Simulation summary

monoclinic Sr₆IrCu (C2/m); r2SCAN+rVV10; DOS at EF with SOC 0.68 per eV per atom
ZrCuSiAs-type LaZnAsO, (101) slab, top layer As, then ZnO, from the bulk band edges; DFT-HSE06; electron affinity (EA) 3.49 eV
monoclinic Ba₂LaTaO₆ (P2₁/c), Ho-on-La substitution, in the growth that favours it most; r2SCAN with HSE06 band edges (remark: further charges may be stable); E_f(q = 0, EF = E_VBM) 0.36 eV; E_f(q = -1, EF = E_VBM) 5.68 eV; E_f(q = -2, EF = E_VBM) 11.10 eV
triclinic ReSeS (P1̄); r2SCAN+rVV10; monolayer electron affinity 4.39 eV; layer thickness between outermost atomic planes 3.48 Å; relaxation strain of the exfoliated layer 0.0 %; layer-to-layer distance in the crystal 6.25 Å; minimum interlayer atom–atom distance 3.54 Å
ZrIr0.25Pd0.75Ge (Pnma), random alloy; DFT-r2SCAN; formation enthalpy -0.94 eV per atom
β-Si₃N₄ (P6₃/m), complex formed by a B-on-Si substitution and a B-on-Si substitution; DFT-HSE06 (remark: the host may rearrange around B_Si–B_Si(+1); shallow levels aren't counted); maximum stable defect charge q 1 e
rhombohedral MnSiF₆ (R3̄), (0001) slab, top layer half a plane of Mn, then 3 F, from the bulk band edges; DFT-HSE06; electron affinity (EA) 2.52 eV
Bi2SiO5 (Cmc21), N on O's site, site 4a at 0 0.48 0.7; r2SCAN with HSE06 band edges; no. of unpaired electrons for defect charge +3 0.00; no. of unpaired electrons for defect charge +1 0.00; no. of unpaired electrons for defect charge 0 1; no. of unpaired electrons for defect charge -1 0.00